First-principles data

surface-hydroxylated m-ZrO2(001) (7.5 OH_br/nm²), C atom (in C7H11HfN; bonded to H, 2 C and Hf; one of 5 alike) of the adsorbed product of the step O-H* + O-Hf(C5H5)(NMe2)2* → (O)2Hf(C5H5)(NMe2)* + HNMe2 (earlier: HfCp(NMe2)3 binds at O-H and loses NMe2 as HNMe2), coverage 0.93 per nm² / r2SCAN+rVV10 (remark: the product may have lower forms) / r(C-H) 1.08 angstrom / shortest C–C bond length 1.41 angstrom / d_max(C–C) 1.42 angstrom / r(C-Hf) 2.57 angstrom / height above the topmost non-hydrogen atom of the adsorbate-free surface 3.5 angstrom
clean (10-10)-oriented GaN surface, C atom (bonded to H and 2 O, and to N of the surface) of intact adsorbed HCOOH, coverage 1.01 per nm² / r2SCAN+rVV10 (remark: at best metastable, as a reacted form is lower) / r(C-H) 1.10 angstrom / r(C-O) 1.40 angstrom / adsorbate–surface C–N bond length 1.51 angstrom / height above the topmost non-hydrogen atom of the adsorbate-free surface 1.4 angstrom